Relaxed structures from a DFT study of the reaction OH* + H2S → SH* + H2O (surface group's replacement) on hydroxylated rutile SnO2(110), with 4.7 terminal OH and 4.7 bridging OH per nm²

They can include metastable forms and reference structures, such as a clean host or a free molecule. Learned potentials proposed many of the starting structures, and made any amorphous part.

A slab (H24O107SSn48), relaxed in r2SCAN+rVV10 with the first 90 atoms held:
180
Lattice="11.7086 0 0 4.0184 10.9974 0 0 0 30" pbc="T T F"
H 0.828 0.143 6.003
H 3.453 1.976 6.006
H 6.062 3.806 6
H 8.692 5.643 6.003
H 11.317 7.475 6.007
H 13.927 9.304 6.001
O 2.922 1.295 6.444
O 5.537 3.125 6.444
O 8.164 4.962 6.444
O 10.786 6.794 6.445
O 13.402 8.622 6.445
O 4.319 10.459 6.444
H 6.565 1.755 6.693
H 9.187 3.588 6.692
H 11.807 5.422 6.694
H 2.718 7.256 6.695
H 5.341 9.089 6.694
H 7.963 10.921 6.693
O 7.095 1.01 7.107
O 9.716 2.843 7.107
O 12.337 4.676 7.109
O 3.249 6.51 7.108
O 5.871 8.343 7.108
O 8.492 10.176 7.108
O 9.669 0.12 8.24
O 12.29 1.953 8.241
O 3.202 3.786 8.242
O 5.824 5.618 8.24
O 8.445 7.452 8.241
O 11.066 9.284 8.242
Sn 2.659 1.777 8.392
Sn 5.279 3.61 8.392
Sn 7.901 5.443 8.391
Sn 10.522 7.275 8.392
Sn 13.143 9.109 8.392
Sn 4.056 10.942 8.392
Sn 8.5 1.793 8.464
Sn 11.122 3.626 8.466
Sn 2.034 5.459 8.466
Sn 4.655 7.292 8.465
Sn 7.277 9.125 8.466
Sn 9.898 10.958 8.466
O 4.719 1.633 8.638
O 7.339 3.466 8.635
O 9.961 5.299 8.638
O 12.582 7.132 8.638
O 3.494 8.965 8.635
O 6.116 10.798 8.637
O 7.262 0.776 9.745
O 9.883 2.609 9.745
O 12.504 4.442 9.746
O 3.417 6.274 9.746
O 6.038 8.107 9.745
O 8.659 9.94 9.746
O 11.658 0.071 10.449
O 2.571 1.904 10.45
O 5.192 3.738 10.449
O 7.813 5.57 10.449
O 10.434 7.403 10.45
O 13.056 9.236 10.45
Sn 1.314 0.911 11.747
O 5.114 1.058 11.712
Sn 3.936 2.744 11.747
O 7.735 2.891 11.712
Sn 6.556 4.577 11.747
O 10.356 4.724 11.713
Sn 9.178 6.41 11.747
O 12.977 6.557 11.713
Sn 11.799 8.243 11.747
O 3.89 8.39 11.713
Sn 14.42 10.076 11.748
O 6.511 10.223 11.714
Sn 7.173 0.904 11.802
Sn 9.794 2.737 11.802
Sn 12.415 4.57 11.802
Sn 3.328 6.403 11.802
Sn 5.949 8.236 11.802
Sn 8.57 10.069 11.802
O 9.226 0.759 11.857
O 11.847 2.592 11.857
O 2.76 4.425 11.858
O 5.381 6.258 11.858
O 8.002 8.091 11.858
O 10.623 9.924 11.857
O 2.657 1.782 13.054
O 5.278 3.615 13.054
O 7.899 5.448 13.054
O 10.52 7.28 13.054
O 13.141 9.114 13.054
O 4.054 10.947 13.054
O 7.124 0.973 13.845
O 9.745 2.806 13.846
O 12.367 4.64 13.845
O 3.285 6.475 13.849
O 8.518 10.134 13.849
O 5.901 8.305 13.855
O 9.644 0.163 15.048
O 12.264 1.995 15.048
O 3.176 3.83 15.048
O 8.417 7.495 15.049
O 11.04 9.329 15.048
Sn 5.843 0.011 15.15
Sn 11.697 0.017 15.102
Sn 2.608 1.851 15.099
Sn 5.23 3.684 15.098
Sn 7.851 5.516 15.099
O 5.798 5.663 15.05
Sn 10.472 7.349 15.097
Sn 13.094 9.182 15.098
O 4.666 1.697 15.182
Sn 8.467 1.844 15.153
O 7.289 3.53 15.184
Sn 11.088 3.677 15.151
O 9.91 5.362 15.185
Sn 13.71 5.514 15.15
O 12.531 7.197 15.181
Sn 4.626 7.346 15.167
O 3.444 9.029 15.192
Sn 7.239 9.173 15.165
O 6.064 10.862 15.194
O 7.208 0.852 16.445
O 9.833 2.682 16.449
O 12.453 4.516 16.443
O 3.358 6.362 16.454
O 5.978 8.196 16.483
O 8.601 10.023 16.451
O 5.146 3.8 17.15
O 10.39 7.467 17.15
O 11.619 0.127 17.162
O 2.525 1.966 17.157
O 7.765 5.641 17.154
O 13.019 9.296 17.154
O 12.923 6.614 18.248
O 5.061 1.119 18.25
O 7.689 2.952 18.259
O 10.308 4.781 18.263
O 3.847 8.454 18.336
O 6.465 10.284 18.333
Sn 1.282 0.962 18.436
Sn 3.906 2.791 18.431
Sn 6.526 4.619 18.431
Sn 9.151 6.453 18.43
Sn 11.768 8.287 18.427
Sn 14.382 10.124 18.439
Sn 7.122 0.977 18.501
Sn 9.747 2.804 18.506
Sn 12.366 4.639 18.498
Sn 3.273 6.466 18.51
Sn 8.534 10.14 18.506
O 9.194 0.798 18.645
O 11.825 2.636 18.645
O 2.732 4.456 18.643
O 5.342 6.276 18.632
O 8.004 8.136 18.639
Sn 5.911 8.289 18.561
O 10.61 9.962 18.632
O 2.685 1.752 19.8
O 5.312 3.568 19.789
O 7.93 5.409 19.787
O 10.554 7.24 19.791
O 13.164 9.071 19.795
O 4.023 10.992 19.798
H 3.209 1.024 20.233
H 5.844 2.819 20.198
H 8.457 4.667 20.207
H 11.085 6.497 20.205
H 13.681 8.32 20.21
O 6.851 1.448 20.448
H 4.497 10.314 20.351
O 9.493 3.285 20.454
O 12.121 5.122 20.45
O 2.942 6.884 20.462
O 8.383 10.661 20.46
H 6.27 0.782 20.848
H 2.365 6.206 20.845
H 8.972 2.603 20.902
H 11.602 4.44 20.9
S 5.746 8.641 21.004
H 8.101 9.936 21.03
H 4.735 7.751 21.143

A slab (H24O107SSn48), relaxed in r2SCAN+rVV10 with the first 90 atoms held:
180
Lattice="11.7086 0 0 4.0184 10.9974 0 0 0 30" pbc="T T F"
H 0.828 0.143 6.003
H 3.453 1.976 6.006
H 6.062 3.806 6
H 8.692 5.643 6.003
H 11.317 7.475 6.007
H 13.927 9.304 6.001
O 2.922 1.295 6.444
O 5.537 3.125 6.444
O 8.164 4.962 6.444
O 10.786 6.794 6.445
O 13.402 8.622 6.445
O 4.319 10.459 6.444
H 6.565 1.755 6.693
H 9.187 3.588 6.692
H 11.807 5.422 6.694
H 2.718 7.256 6.695
H 5.341 9.089 6.694
H 7.963 10.921 6.693
O 7.095 1.01 7.107
O 9.716 2.843 7.107
O 12.337 4.676 7.109
O 3.249 6.51 7.108
O 5.871 8.343 7.108
O 8.492 10.176 7.108
O 9.669 0.12 8.24
O 12.29 1.953 8.241
O 3.202 3.786 8.242
O 5.824 5.619 8.24
O 8.445 7.452 8.241
O 11.066 9.284 8.242
Sn 2.659 1.777 8.392
Sn 5.279 3.61 8.392
Sn 7.901 5.443 8.391
Sn 10.522 7.275 8.392
Sn 13.143 9.109 8.392
Sn 4.056 10.942 8.392
Sn 8.5 1.793 8.464
Sn 11.122 3.626 8.466
Sn 2.034 5.459 8.466
Sn 4.655 7.292 8.465
Sn 7.277 9.125 8.466
Sn 9.898 10.958 8.466
O 4.719 1.633 8.638
O 7.339 3.466 8.635
O 9.961 5.299 8.638
O 12.582 7.132 8.639
O 3.494 8.965 8.635
O 6.116 10.798 8.637
O 7.262 0.776 9.745
O 9.883 2.609 9.745
O 12.504 4.442 9.746
O 3.417 6.274 9.745
O 6.038 8.107 9.745
O 8.659 9.94 9.746
O 11.658 0.071 10.449
O 2.571 1.904 10.45
O 5.192 3.738 10.449
O 7.813 5.571 10.449
O 10.434 7.403 10.45
O 13.055 9.236 10.45
Sn 1.314 0.911 11.747
O 5.114 1.058 11.712
Sn 3.936 2.744 11.747
O 7.735 2.891 11.712
Sn 6.556 4.577 11.747
O 10.356 4.724 11.713
Sn 9.178 6.41 11.747
O 12.977 6.557 11.713
Sn 11.799 8.243 11.747
O 3.89 8.39 11.713
Sn 14.42 10.076 11.748
O 6.511 10.223 11.714
Sn 7.173 0.905 11.802
Sn 9.794 2.737 11.802
Sn 12.415 4.57 11.802
Sn 3.328 6.403 11.802
Sn 5.949 8.236 11.802
Sn 8.57 10.069 11.803
O 9.226 0.759 11.857
O 11.847 2.592 11.857
O 2.76 4.425 11.857
O 5.381 6.258 11.858
O 8.002 8.091 11.858
O 10.623 9.924 11.857
O 2.657 1.782 13.054
O 5.278 3.615 13.054
O 7.899 5.448 13.054
O 10.52 7.281 13.055
O 13.141 9.114 13.055
O 4.054 10.947 13.054
O 7.124 0.974 13.845
O 9.745 2.807 13.846
O 12.367 4.64 13.845
O 3.284 6.476 13.85
O 8.517 10.135 13.849
O 5.9 8.306 13.855
O 9.643 0.164 15.048
O 12.263 1.995 15.048
O 3.175 3.831 15.048
O 8.416 7.496 15.049
O 11.039 9.329 15.048
Sn 11.696 0.017 15.102
Sn 2.608 1.852 15.099
Sn 5.229 3.685 15.098
Sn 7.85 5.517 15.1
O 5.797 5.664 15.05
Sn 10.471 7.35 15.098
Sn 13.093 9.183 15.098
Sn 5.842 0.012 15.15
O 4.665 1.698 15.183
Sn 8.466 1.845 15.153
O 7.288 3.531 15.185
Sn 11.088 3.678 15.151
O 9.909 5.363 15.186
Sn 13.71 5.514 15.151
O 12.53 7.198 15.182
Sn 4.626 7.347 15.167
O 3.444 9.03 15.193
Sn 7.238 9.174 15.166
O 6.064 10.863 15.195
O 7.207 0.853 16.445
O 9.833 2.683 16.449
O 12.453 4.516 16.444
O 3.358 6.362 16.455
O 5.978 8.197 16.483
O 8.6 10.023 16.452
O 11.618 0.128 17.163
O 2.524 1.968 17.157
O 5.145 3.802 17.15
O 7.764 5.642 17.155
O 10.389 7.468 17.15
O 13.019 9.298 17.154
O 12.922 6.615 18.247
O 5.06 1.119 18.251
O 7.688 2.953 18.259
O 10.307 4.782 18.265
O 3.847 8.455 18.336
O 6.464 10.285 18.334
Sn 1.281 0.964 18.437
Sn 3.906 2.792 18.432
Sn 6.525 4.62 18.431
Sn 9.15 6.454 18.431
Sn 11.767 8.288 18.428
Sn 14.381 10.126 18.44
Sn 7.121 0.978 18.501
Sn 9.746 2.805 18.507
Sn 12.365 4.64 18.498
Sn 3.272 6.467 18.511
Sn 8.533 10.141 18.507
O 9.193 0.799 18.646
O 11.824 2.637 18.647
O 2.731 4.458 18.644
O 5.341 6.277 18.635
O 8.003 8.137 18.639
Sn 5.91 8.29 18.561
O 10.609 9.964 18.634
O 2.684 1.752 19.8
O 5.311 3.568 19.79
O 7.929 5.41 19.787
O 10.553 7.242 19.791
O 13.163 9.071 19.795
O 4.021 10.993 19.798
H 3.208 1.024 20.233
H 5.845 2.819 20.198
H 8.456 4.667 20.207
H 11.085 6.5 20.206
H 13.682 8.319 20.209
O 6.85 1.45 20.448
H 4.496 10.315 20.351
O 9.489 3.285 20.455
O 12.123 5.126 20.451
O 2.938 6.887 20.462
O 8.382 10.663 20.46
H 6.27 0.784 20.849
H 2.357 6.21 20.842
H 8.966 2.603 20.9
H 11.609 4.443 20.904
S 5.744 8.643 21.005
H 8.096 9.938 21.03
H 4.736 7.75 21.147
